Computed values

Formula  Space group  System  Method  Remark  Result  lab value
MgCdSeTe  R3m  -1% biaxial strain in the (10-10) plane  DFT (r2SCAN)  -  E_strained − E_unstrained 1.392 meV per atom; ⟨σ∥⟩ (tension positive) -0.668 GPa  -
Cr2PdTe6  No. 162  under 4 GPa  DFT (PBEsol)  -  length of lattice vector a 6.549 Å; cell length c 5.506 Å; mass density 7.926 g/cm3; mean nearest-neighbor separation 2.626 Å; d_min(Te–first shell) 2.618 Å; maximum distance from Te to its first-shell neighbors 2.689 Å  -
ThSe2  No. 129  -  DFT (LDA)  doubtful: it includes the strain energy of another functional's geometry  formation energy per atom -1.66 eV per atom  -
ZnSiO3 ilmenite  -  biaxially strained by -1% in the (10-10) plane  PET-MAD-S 1.6 (machine-learned potential)  -  E_strained − E_unstrained 2.200 meV per atom; ⟨σ∥⟩ (tension positive) -4.098 GPa  -
Ni3Se2  Cmcm  -  DFT (r2SCAN)  -  mass density 8.059 g/cm3; mean nearest-neighbor separation 2.402 Å; length of lattice vector a 3.428 Å; lattice parameter b 11.49 Å; cell length c 6.989 Å; mean distance between the Se site and its first-shell neighbors 2.468 Å  Ni3Se2 (rhombohedral, R32): density = 7.2 g/cm³ (pycnometer)
HfMoZr4N6  No. 6  +2.4% uniaxial deformation along [001]  rVV10  -  density of electronic states g(E) within roughly 0.4 eV on either side of the Fermi level 0.336 states/eV per atom  -
Sc2TiInO6  R3  -  DFT (PBEsol)  -  total magnetic moment per atom 0.10 Bohr magnetons per atom  -
Sc2O  No. 141  -  RPA@r2SCAN  -  formation energy per atom -2.08 eV per atom  -
Fe3Pt4Si  I4/mmm  on the lattice of Fe3Co4Si  DFT (r2SCAN)  -  density of electronic states g(E) within roughly 0.2 eV on either side of the Fermi level 0.779 states/eV per atom; spin polarisation near the Fermi level -55.70 %; elastic stiffness c11 670.1 GPa; elastic stiffness c12 278.1 GPa; elastic stiffness c13 606.3 GPa; elastic stiffness c33 380.2 GPa  -
LaLi2Au3  No. 123  -  MS-B86bl  -  density of electronic states g(E) within roughly 0.2 eV on either side of the Fermi level 0.524 states/eV per atom  -
Na2ScBiSe2S2  P2/m  +1.5% biaxial strain in the (001) plane, other dimensions held  vdW-DF-cx  doubtful  conduction-band effective mass 0.81 m_e  -
Ta2IrCo3Ni2  Cmmm  -  DFT (r2SCAN)  -  polycrystalline P-wave velocity 5.618 km s⁻¹; transverse acoustic velocity vT in polycrystalline form 3.150 km s⁻¹; Debye temperature from elastic constants 450.2 K  -
CrSeO6  P4/mmm  -  CHGNet 0.3.0 (machine-learned potential)  -  K0 103 GPa  -
ordered inverse spinel Mg2TiO4  -  -  HSEsol  -  calculated direct band gap 5.221 eV  -
PtSSe  No. 156  under 6 GPa  optB88-vdW  -  density of electronic states g(E) within roughly 0.4 eV on either side of the Fermi level 0.246 states/eV per atom  -
C6H4S4  No. 2  under 1.5 GPa  HSE06+D3(BJ)  doubtful  conduction-band effective mass 2.18 m_e  -